Formula  System  Functional  Remark  Result
the Σ29 (423)[11-2] symmetric tilt grain boundary in fluorite NiSi2  -  RPBE  not checked against measurements  GB energy 0.879 J m⁻²
oxygen vacancy (V_O) in amorphous indium gallium zinc oxide with In:Ga:Zn = 2:1:2  Fermi level at the conduction band minimum (CBM), statistics over 27 possible electron trap sites  HISS  a learned potential made the glass; not checked against measurements  proportion of sites with equilibrium charge state +2 63 %; proportion of sites with equilibrium charge state 0 37 %
the gas-phase dissociative electron attachment e⁻ + InMe2(SiCl3) → InMe(SiCl3)⁻ + CH3  -  r2SCAN-D4//ωB97X-D3(BJ)  not checked against measurements  thermochemical threshold at 0 K 0.04 eV
amorphous SiO₂ film surface with an areal OH density of 4.1/nm²  1-hexene adsorbed, A = 1.45 nm², P = 10 Pa  transition-state theory on rev-vdW-DF2//r2SCAN+rVV10  not checked against measurements; one patch of a glass that a learned potential made; the slab has a lower form  common logarithm of the fraction of sites occupied by the intact molecule at equilibrium at 250 °C, disregarding reactions -7.6